compound & space group & system & theory & remark & result \\
\hline
amorphous ZnSnO3 & - & reaction Sn-O + H2 → Sn-H + H-O of one molecule with one Sn-O bond, at one 2 Å bond picked as typical, with the attacked Sn bonded to 5 O, and the leaving O to 2 Sn and 1 Zn at angles of 126° and 132° to the bond & transition-state theory on r2SCAN+rVV10 & not checked against measurements; a learned potential made the glass; reducing the cations instead may be far more favourable; the attacked bond doesn't fully break; no tunnelling or back reaction & log10 of the prefactor in s⁻¹ (including the zero-point term, 25 °C) 13.8; log10 of the prefactor in s⁻¹ (including the zero-point term, 400 °C) 13.1; log10 of the prefactor in s⁻¹ (including the zero-point term, 900 °C) 12.8 \\
reaction Mo(CH2CHCH2)Cp(CO)2* + H* → MoCp(CO)2* + CH3CHCH2* on Mo(321) precovered with 10.8 H per nm² & - & surface cell area 1.67 nm² & RPBE//rev-vdW-DF2 & the clean surface's value is doubtful; the barrier may be too low, as DFT didn't follow the whole path; the clean surface was searched harder than the layer; the clean surface's cell may differ in width; it binds differently on the clean surface; the top lies below the separated reactants or products & energy of the transition state less that on the clean surface, both relative to the gas 2.52 eV \\
cubic MgZn7Se8 & #216 & substitutional barium impurity at the magnesium site (Ba_{Mg}), ordered alloy & DFT-HSE06 & this charge state isn't settled & distance from the Ba atom to its nearest neighbour, Se (charge +2) 2.98 Å; displacement of the Ba atom from the lattice site (charge +2) 1.65 Å; distance from the Ba atom to its nearest neighbour, Se (charge 0) 2.92 Å; displacement of the Ba atom from the lattice site (charge 0) 0.82 Å \\
amorphous SiO2 with 4.1 OH per nm² & - & reaction O-H* + O-SiF3* → (O)2SiF2* + HF (later ligand exchange; following O-H* + SiF4 → O-SiF3* + HF; the grafted Si is bonded to one O of the surface), 1.45 nm² cell & rev-vdW-DF2//r2SCAN+rVV10 & not checked against measurements; one patch of a glass that a learned potential made & reaction energy (to the separated products) 0.74 eV; reaction energy (to the adsorbed products, before desorption) 0.41 eV; desorption energy of the gaseous product 0.33 eV \\
product complex of the gas-phase reaction Hf(CH3O)(MeCp)2(CH3) + HOSiH2OSiH2OH → Hf(OSiH2OSiH2OH)(MeCp)2(CH3) + CH3OH & - & singlet; path: proton relay through the neighboring OH; second reactant: a molecular model of a pair of neighbouring silanols; surface modeled: silica & PW6B95-D3(BJ)//ωB97X-D3(BJ) & not checked against measurements & enthalpy at 298 K relative to the separated reactants -71.0 kJ/mol \\
amorphous ternary oxide containing indium and zinc in a mole ratio of 1 to 5 & - & Zn atom (neighbours O at 1.90, 1.90 and 1.91 Å; nearest metal Zn at 2.74 Å; 2.08 Å from the defect) at an O vacancy (charge +2; the missing O was bonded to 4 Zn; nearest metals Zn at 2.0 Å, Zn at 2.1 Å, Zn at 2.3 Å, Zn at 2.5 Å and Zn at 3.3 Å) & r2SCAN ΔSCF & not checked against measurements; a learned potential made the glass; includes a lasting rearrangement of the glass; without the cell's charged background, about 0.2 eV higher per unit of positive charge & core-level Zn 2p binding-energy shift (relative to its element's mean in the defect-free film) 0.94 eV \\
V_O + F near the interface of m-HfO2(001) on amorphous SiO2 & - & at a depth of 0.8 Å in monoclinic HfO2 from interface 2 & DFT-HSE06 & one site in one model; this method missed its lab check & transition level above valence band of monoclinic HfO2 (+1/0) 5.14 eV \\
β-Ga2O3 & - & vacancy-beryllium pair (V_{O}–Be_{Ga}), charge -1, on the O site with 3 Ga at 1.84 to 1.94 Å and the Ga site with 6 O at 1.94 to 2.07 Å, atom: O with 1 Be at 1.61 Å and 3 Ga at 1.88 to 2.14 Å, 1.6 Å from the defect & r2SCAN ΔSCF & such values missed their lab check & core-level O 1s binding-energy shift (relative to the same site in the perfect crystal) -0.18 eV; core-level O 1s binding-energy shift (relative to the mean over O's sites in the perfect crystal) -0.08 eV; initial-state part of the O 1s shift (relative to the same site in the perfect crystal) -0.40 eV; final-state (screening) part of the O 1s shift (relative to the same site in the perfect crystal) 0.22 eV \\
amorphous In-Ga-Zn oxide (In:Ga:Zn = 10:1:1) & - & O atom (bonded to 3 In; 3.15 Å from the defect) at an O vacancy (charge +2; the missing O was bonded to 3 In and 1 Ga; nearest metals Ga at 2.0 Å, In at 2.3 Å, In at 2.4 Å, In at 2.9 Å and In at 3.5 Å) & DFT-r2SCAN & such values missed their lab check; a learned potential made the glass; includes a lasting rearrangement of the glass & quadrupole coupling C_Q of ¹⁷O 5.38 MHz; field-gradient asymmetry η 0.52 \\
rhombohedral MoS2 & - & interstitial palladium (Pd_{i}), chemical potentials referenced to the elemental phases & DFT-HSE06 & a lower state may be missing; a hybrid suits this metal reservoir poorly; not checked against measurements & formation energy with Fermi level in mid gap 1.18 eV; most stable charge with Fermi level in mid gap 0.00 e; formation energy with Fermi level at valence band top (charge 0) 1.18 eV \\
N_O centre near the interface of Al2O3-capped Al0.25Ga0.75N(0001) & - & Ga-face (0001) Al0.25Ga0.75N/a-Al2O3 interface 1, site 2.8 Å into the Al2O3, bonded to 4 Al & DFT-HSE06 & one site in one model & net spin moment (charge state +2) 1 μB; length of the N atom's shortest bond, to O (charge state +2) 1.371 Å; intrinsic atomic orbital (IAO) charge of the N atom (charge state +2) -0.35 e; largest Hirshfeld spin of one atom, on N (charge state +2) 0.61 μB \\
the first transition state in the aqueous cleavage of the Si-O bond of Si(OSiH3)2(OH)-OH (a cluster model of SiO2) by water & - & 3 further explicit waters, in pure water, associative path; at this point: Si-O forms & ωB97M-V/SMD//B3LYP-D4 & - & Si-O Wiberg bond order (bond to the leaving group) 0.75; intrinsic atomic orbital charge on the central Si 1.90 e; intrinsic atomic orbital charge on the leaving O -0.90 e; Si-O Wiberg bond order (forming bond) 0.22 \\